Simulation summary

According to HSE06, the arsenic vacancy with an added fluorine atom near the interface of Al2O3 deposited on cation-terminated In0.5Ga0.5As(001) (7.9 Å into the In0.5Ga0.5As from interface 1, the upper cation-terminated (001) face of In0.5Ga0.5As against Al2O3) (remark: one site in one model; not checked against measurements) has a F passivation (binding) energy vs. interstitial F at 6.6 Å depth in In0.5Ga0.5As, EF − E_VBM = 0 in In0.5Ga0.5As, positive if bound of 2.17 eV, a F binding energy, interstitial reference 6.6 Å into the In0.5Ga0.5As (positive = bound), EF at the In0.5Ga0.5As midgap of 1.80 eV and a ΔEb (positive if bound) with respect to F_i 6.6 Å deep in the In0.5Ga0.5As, EF = E_CBM(In0.5Ga0.5As) of 1.77 eV.